Br substituting for Se in Y6P3TeSe2 (P-1) (1 in 6) was studied in r²SCAN, where its electronic DOS in a window of about ±0.4 eV centered on the Fermi energy equals 0.336 states/eV per atom. A neutral v_Si center (6-fold site) in Ni₃Si₄ (P1̄) (35-atom cell) was studied in GGA-PBEsol, where its electronic DOS in a window of about ±0.4 eV centered on the Fermi energy equals 0.374 states/eV per atom.